First-principles data

1. HfZrO4 (HZO) (space group Pc), S_O defect, polar orthorhombic phase, Hf and Zr in alternate (001) planes, charge +1, spin 1/2, on the O site with 2 Hf and 1 Zr at a mean 2.11 Å, about C1 symmetry, nucleus: Hf with 6 O at 2.03 to 2.25 Å and 1 S at 2.37 Å, 2.37 Å from the atom with the most spin: HSE06 (remark: this charge is never the stable one; the isotropic part lacks core polarization) ¹⁷⁷Hf isotropic hyperfine parameter a_iso -14.1 MHz, ¹⁷⁷Hf anisotropic hyperfine parameter b (A∥ = a + 2b) -0.71 MHz
2. O vacancy near the interface of SiO2 on Si-strained Si0.5Ge0.5(001), 5.7 Å into the amorphous SiO2 from interface 1, total charge 0, reaction: Si-Si + a free H atom → Si• + H-Si, or a bridge of H: RPBE (remark: one path at one site in one model; the start is hardly a minimum; not checked against measurements) energy of the initial state relative to the neutral site alone and an isolated H atom 0.12 eV
3. Pb2ZrTiO6 (PZT 50/50) (space group R3m), Mn_Zr defect: r2SCAN with HSE06 band edges (remark: not converged with the cell's size; less sure for a partly filled d or f shell; a charge may not be stable; the host's gap is unsure; this method missed its lab check) transition level ε(3+/2+) measured from the VBM 0.24 eV, transition level ε(3+/2+) measured down from the CBM 3.64 eV
4. ZB gallium arsenide, Fe_i defect, overall spin moment 4 μB when the defect charge is +2, 3 μB when it is +1, metastable arrangement when it is +2: HSE06 (remark: such barriers missed their lab check, and real ones can be far lower) classical hole trapping barrier from configuration-coordinate potential energy curves, defect charge +1 before capture 0.02 eV, nonradiative hole capture barrier in the Marcus approximation, charge state +1 before capture 0.02 eV
5. rhombohedral LaAlO3 (space group R-3c), Si on Al's site, charge +1, S6 symmetry, atom: the defect's Si, with 6 O as neighbours: r2SCAN largest eigenvalue of the on-site force-constant matrix (all other atoms held fixed) 24.5 eV/Å², middle eigenvalue of the on-site force-constant matrix with all other atoms held fixed 24.4 eV/Å², lowest eigenvalue of the single-atom Hessian (all other atoms frozen) 24.2 eV/Å²
6. the aqueous cleavage of the Zn-O bond of Zn(OH)(H2O)2-OIn(OH)2(H2O) (a cluster model of an oxide of In, Ga, Zn or Sn, such as IGZO or ITO) by HF, 3 further explicit waters, etchant at 1 mol/L, a path on which the metal first binds the new group: B3LYP-D4/C-PCM (remark: this method missed its lab check; the metal has fewer neighbors than in many solids, so may react far more easily than its film; the metal may hold too few waters; ωB97M-V's barriers on metals are below measured ones; forms with a further bridge, which can be much lower, were left out) Gibbs free energy increase at 25 °C between the two points that define the ωB97M-V barrier 43.6 kJ mol⁻¹
7. F on O's site in amorphous Ga-Zn oxide (Ga:Zn = 1:5), at an O site originally bonded to Ga at 1.80 Å, Ga at 1.82 Å, Zn at 1.96 Å, Fermi level at the conduction band minimum, against ½F2 and ½O2: HSE06 (remark: a learned potential made the glass; not checked against measurements; one site in one model; includes a lasting rearrangement of the glass) formation energy at charge +1 -0.84 eV
8. the reaction Rh(acac)2* → Rh(CH3C(O)CHC(CH2)O)(acac)* + H* on Rh(100), acac: acetylacetonate: harmonic transition-state theory on RPBE//rev-vdW-DF2 log10 of the forward rate constant in s⁻¹ at 200 °C 11.0, log10 of the forward rate constant in s⁻¹ at 300 °C 11.3, log10 of the forward rate constant in s⁻¹ at 400 °C 11.5, log10 k_b (s⁻¹ per site, unit coverages) at 300 °C 7.0
9. Ga dangling bond with three N back-bonds plus an added F atom near the interface between Si3N4 and GaN(1-100), within GaN, 0.6 Å from interface no. 1: HSE06 (remark: one site in one model; the site was built around H, so may be tight; a lower structure may be missing; the passivant also bonds to other atoms; not checked against measurements) fluorine binding energy (> 0 if bound) relative to the interstitial 5.6 Å within GaN, E_F at mid-gap of GaN 3.16 eV, E_bind(F) w.r.t. F_i 5.6 Å into GaN, positive if bound, E_F at CBM(GaN) 3.01 eV
10. OH-terminated α-Al2O3(0001) with 15.3 bridging OH nm⁻², band of the C-H stretch of CH bonded to two C and Ru (4 modes per cell) at the reacting site after the step O-H* + Ru(EtCp)2 → O-Ru(EtCp)* + EtCpH, 1.4 nm² per periodic cell: rev-vdW-DF2 (remark: not checked against measurements; the product may have lower forms) infrared intensity I_⊥ (per cell, field perpendicular to the surface plane) 3.5 km/mol
11. decomposition of SiBr3I* into SiBr3* and I* over the Mo/Si-terminated (110) facet of MoSi2 in its tetragonal phase: rev-vdW-DF2 (remark: this method missed its lab check; the barrier may be too low, as DFT didn't follow the whole path) E_a from the adsorbed reactant 0.32 eV, transition-state energy relative to the gas-phase reactant -2.44 eV
12. Hf0.5Zr0.5O2 (polar orthorhombic, No. 29) doped with Sc and Mo on 12.5% and 6.25% of the cation sites respectively, stress-free, one Hf13Zr13Sc4Mo2O64 SQS, monodomain, 1 = long axis, 3 = polarization direction with fluorite as the nonpolar reference: PBEsol (remark: not checked against measurements) C44 78 GPa, C55 72 GPa, C66 109 GPa
13. Br atom transfer from adsorbed MoOBr to the Si-terminated Mo5Si3(110) surface, leaving MoO*: harmonic transition-state theory on optB88-vdW//rev-vdW-DF2 (remark: the same calculation in rev-vdW-DF2 missed its lab check on barriers; the barrier may be too low, as DFT didn't follow the whole path) log10 of the forward rate constant in s⁻¹ at 200 °C 0.6, log10 of the forward rate constant in s⁻¹ at 300 °C 2.9, log10 of the forward rate constant in s⁻¹ at 400 °C 4.4, log10 k_b (s⁻¹ per site, unit coverages) at 300 °C 3.8
14. aqueous speciation reaction [MoO(OH)3(H2O)] + C3H4O4 = [MoO(C3H2O4)(OH)(H2O)2] + H2O, ligand, in any protonation state: malonate: r2SCAN-D4/SMD//B3LYP-D4 with 12 explicit outer waters (remark: not checked against measurements, and ωB97M-V/SMD's mean absolute error on binding constants is 2.5 log units) logarithmic equilibrium constant log K at 25 °C 4.7
15. amorphous SiO2 with an amorphous Al2O3 overlayer, O vacancy with added H (charge +3; 0.6 Å into the amorphous Al2O3 from the interface; nearest its centre are H at 0.0 Å, O at 1.0 Å and O at 1.4 Å) in a stack: PBEsol on HSE06 geometries (remark: atoms' shifts narrowly missed their lab check; one small model of the interface; includes a wider rearrangement of the stack; atoms move off their sites; the passivant doesn't stay bonded at the defect) defect-induced O 1s BE shift in the initial-state approximation (one atom, 2.7 Å from the defect center) 1.68 eV, initial-state O 1s core-level shift (CLS) in binding energy due to the defect for a single atom at 2.8 Å from its centre (lower in value of 2 inequivalent sites there) 1.32 eV, defect-induced initial-state O 1s binding-energy shift for one atom 2.8 Å from the defect center (higher-valued of 2 site types at that distance) 2.06 eV, defect-induced O 1s BE shift in the initial-state approximation (one atom, 2.9 Å from the defect center) 1.30 eV, defect-induced O 1s BE shift in the initial-state approximation (one atom, 3.1 Å from the defect center) 2.11 eV, initial-state O 1s core-level shift (CLS) in binding energy due to the defect for a single atom at 3.2 Å from its centre (lower in value of 2 inequivalent sites there) 1.68 eV
16. gas-phase conversion of SiHFI2 to SiF2I2 via protonolysis by HF with release of H2: PBE0-D3(BJ)//ωB97X-D3(BJ) enthalpy of reaction at 298 K -119.5 kJ mol⁻¹